## cubic Ni4PdSc in F-43m, uniaxial [110] strain of -1.5%
DFT-LDA results
density of states within about 0.2 eV of the Fermi energy: 1.169 states/eV per atom
energy relative to the unstrained structure: 2.231 meV/atom
uniaxial stress (+ tensile, − compressive): -4.125 GPa

## cubic Au2CdSn in Fm-3m
WC results
density of states within about 0.2 eV of the Fermi energy: 0.390 states/eV per atom
mean Fermi velocity ⟨v_F⟩: 11.13 10⁵ m/s

## tetragonal AgCuNiTa in I-4m2, lattice fixed to that of TaRhNiCu
optB88-vdW results
density of states within about 0.2 eV of the Fermi energy: 1.006 states/eV per atom
mean Fermi velocity ⟨v_F⟩: 1.943 10⁵ m/s
largest single-site spin moment (m_max): 0.000 Bohr magnetons

## orthorhombic AuPd3W2 in Pmm2
GGA-PBEsol results
density of states within about 0.2 eV of the Fermi energy: 0.515 states/eV per atom
VRH shear modulus G: 113.8 GPa
Hill-averaged Young's modulus: 298.6 GPa
Poisson's ratio (Voigt–Reuss–Hill average): 0.312
isotropic aggregate V_P: 5.046 km s⁻¹
shear sound speed (polycrystalline): 2.640 km s⁻¹

## cubic AuGaLaMg in F-43m
DFT-LDA results
remark: doubtful
density of states within about 0.2 eV of the Fermi energy: 0.461 states/eV per atom

## SrYZn2Si2 in P-3m1
DFT-LDA results
density of states within about 0.2 eV of the Fermi energy: 0.482 states/eV per atom

## rhombohedral Cd2Ti3 in R-3m, lattice fixed to that of Ti3Al2
PBEsol+SOC results
density of states within about 0.2 eV of the Fermi energy: 1.098 states/eV per atom
largest single-site spin moment (m_max): 0.674 Bohr magnetons
largest magnitude of the atomic orbital moment μ_L: 0.011 Bohr magnetons

## rhombohedral Hf2PtV3 in R-3m, uniaxial [0001] strain of -1.5%
HSEsol+SOC results
density of states within about 0.2 eV of the Fermi energy: 0.637 states/eV per atom
energy relative to the unstrained structure: 3.061 meV/atom
uniaxial stress (+ tensile, − compressive): -3.987 GPa

## monoclinic Co2Fe in C2/c, uniaxial [010] strain of +2.4%
PBEsol+SOC results
density of states within about 0.2 eV of the Fermi energy: 1.074 states/eV per atom
largest single-site spin moment (m_max): 2.498 Bohr magnetons
largest magnitude of the atomic orbital moment μ_L: 0.075 Bohr magnetons

## tetragonal CoSn2 in I4/mcm, [110] axis strained by +3%, remaining dimensions unchanged
HSE06 hybrid DFT results
density of states within about 0.2 eV of the Fermi energy: 0.322 states/eV per atom
energy relative to the unstrained structure: 10.63 meV/atom
uniaxial stress (+ tensile, − compressive): 5.953 GPa

## cubic AlCuPt2 in Fm-3m
HISS results
density of states within about 0.2 eV of the Fermi energy: 0.366 states/eV per atom
mean Fermi velocity ⟨v_F⟩: 7.598 10⁵ m/s
ΔE (vs. I4/mmm phase): 60.98 meV/atom

## tetragonal Ag3Ni in I4/mmm
r2SCAN meta-GGA results
density of states within about 0.2 eV of the Fermi energy: 0.462 states/eV per atom
mean Fermi velocity ⟨v_F⟩: 5.964 10⁵ m/s
polarization-averaged intraband plasma energy: 5.621 eV
in-plane Drude plasma frequency: 5.542 eV
Drude plasma energy ħω_p along the c axis: 5.777 eV
ρ × λ (directional average): 10.66 10⁻¹⁶ Ω m²